At the RPBE on r2SCAN+rVV10 geometries level, a metal–ferroelectric–metal stack (P4mm KNbO3 (001) film, RuAl (001) electrodes with Ru termination, short-circuited) (16 cation planes thick, ending in NbO2 below and KO above, CsCl-type RuAl strained to fit the film, abrupt single-domain model) (remark: not checked against measurements; the electrode is strained by up to 5.8%; sensitive to the k-mesh; carriers spilled into the film in r2SCAN+rVV10, so barriers and fields reflect a pinned band edge, not the interface; such voltages were far off in lab checks, mostly with the wrong sign) shows a V_built-in (top-electrode minus bottom-electrode electron barrier, zero electric displacement) of -0.15 V. At the r2SCAN meta-GGA level, an O atom (bonded to 1 In and 2 Ga at 1.83 to 2.07 Å) in amorphous 1:4:1 indium-gallium-zinc oxide (defect-free, quenched sample 8) (remark: such values missed their lab check; a learned potential made the glass) shows a ¹⁷O quadrupole coupling C_Q (eQV_zz/h) of 5.86 MHz and an asymmetry ηQ of the quadrupole coupling tensor of 0.20. At the harmonic transition-state theory on r2SCAN+rVV10//rev-vdW-DF2 level, *CH3CH2OH → *CH2CH2OH + *H on (CH3)3CN*-precovered Mo(110), 2.9 (CH3)3CN* nm⁻² (1.75 nm² cell) (remark: the same calculation in rev-vdW-DF2 missed its lab check on clean surfaces' barriers) shows a log10 of the forward rate coefficient in s⁻¹ at 200 °C of 2.5, a log10 of the forward rate coefficient in s⁻¹ at 300 °C of 4.1, a log10 of the forward rate coefficient in s⁻¹ at 400 °C of 5.3, a log10(k_rev/s⁻¹) at 300 °C, per site at unit coverages of 0.3 and a log10 of the reactive sticking probability at 300 °C, assuming no blocking by the layer of -6.3. According to r2SCAN+rVV10, Rh3 adsorbed on clean wurtzite ZnO(10-10) (lowest form found, unreacted with the surface) (remark: this method missed its lab check; the intact adatom is only metastable) has an energy gain per atom on clustering of isolated adatoms (positive if clustering is favorable) of 1.17 eV. According to r2SCAN+rVV10, a gain peak (mostly the Ge-H stretch of GeH bonded to three Ge) in the infrared difference spectrum (after less before, reacting groups only, field normal to the surface, 20 cm-1 line width) of the step SiH3CH3(g) → SiH2CH3* + H* (at the two atoms of one dimer (bare Ge and bare Ge)) on bare Ge(001)-2×1 (2.6 nm² cell) (remark: not checked against measurements; the product may have lower forms) has a ΔIIR gained per cell (equal-height single line) of 22 km/mol. According to r2SCAN meta-GGA, the manganese–hydrogen complex (Mn(Ga)–H(i)) in hexagonal gallium nitride (in its lowest form at each charge) (remark: not checked against measurements) has a lowest principal elastic dipole moment at charge 0 (positive sign: defect expands the lattice) of 10.8 eV, a median of the three elastic dipole tensor eigenvalues for the defect with charge 0 (positive when the crystal tends to expand) of 10.8 eV and a largest principal value of the elastic dipole tensor in charge state 0 (positive for lattice expansion) of 11.1 eV. According to r2SCAN+rVV10 on r2SCAN geometries, one impact of a neutral 25 eV H atom on clean MgO(100) (incident along the normal, on a line that passes 1.09 Å from O at the top and 1.11 Å from Mg at the top, slab at 0 K, at the moment of the greatest force on the projectile) (remark: not checked against measurements; one trajectory, not a mean) has a potential energy V (zero for the slab at rest with the projectile far away) of 16.82 eV. At the r2SCAN meta-GGA level, interstitial O at the Ga core of the 90° Shockley partial in GaAs (F-43m) (Burgers vector 1/6⟨112⟩, line along ⟨110⟩, glide plane (111), core structure: glide set, with the double-period reconstruction, one defect per 16.0 Å of line) (remark: this method missed its lab check in Si; includes the potential of a charged line, which depends on the cell) shows a defect–dislocation binding energy at midgap EF, q = +2 at the core and q = 0 in the bulk, positive for attraction of 1.50 eV. At the PBE0-D3(BJ)//ωB97X-D3(BJ) level, the gas-phase ligand exchange HfH3I + SiH4 → HfH4 + SiH3I (remark: not checked against measurements) shows a 298 K reaction enthalpy of 126.1 kJ/mol. At the r2SCAN meta-GGA level, the 11 non-hydroxyl O atoms (those within 4 Å of the defect) at interstitial H (charge +1; as a hydroxyl; nearest metals Zn at 2.2 Å, Zn at 2.4 Å, Zn at 2.5 Å, Zn at 2.6 Å and Zn at 3.0 Å) in amorphous In-Zn oxide (In:Zn = 1:5) (remark: not checked against measurements; a learned potential made the glass; includes a lasting rearrangement of the glass; without the cell's charged background, about 0.2 eV higher per unit of positive charge) shows a mean initial-state chemical shift in O 1s binding energy with respect to the same sites in the defect-free host of 0.12 eV. According to HSE06 + transition-state theory with r2SCAN prefactors, a substitutional H on an O site in amorphous tin zinc oxide (Sn/Zn = 1/1) (mean over sites) (remark: a learned potential made the glass; not checked against measurements; only 4 of 12 sites gave a value) has a log10 of the hop rate (s⁻¹) for the lowest-barrier H jump between metal atoms, charge state +1, 100 °C of -2.1, a log10 of the hop rate (s⁻¹) for the lowest-barrier H jump between metal atoms, charge state +1, 250 °C of 2.2 and a log10 of the hop rate (s⁻¹) for the lowest-barrier H jump between metal atoms, charge state +1, 400 °C of 4.6. At the HSE06 ΔSCF on r2SCAN+rVV10 geometries level, a surface O atom (bonded to 3 La, and to Zr of the adsorbate; 0.1 Å below the adsorbate-free surface's top heavy atom) beside the adsorbed product of the step O-H* + O-Zr(C5H5)(NMe2)2* → (O)2Zr(C5H5)(NMe2)* + HNMe2 (earlier: ZrCp(NMe2)3 binds at O-H and loses NMe2 as HNMe2) on La2O3(0001) (hexagonal, hydroxylated, 10.0 OH/nm²) (coverage 0.83 per nm²) (remark: its lab check passed, but had no case like this; one of several forms of this termination; the surface is metastable, as it has a lower form; the substrate's O line converged slowly; the product may have lower forms; a little less sure, as it converged slowly) shows an oxygen 1s core-electron binding energy shift (ΔCEBE) from the same level in the substrate of 0.55 eV.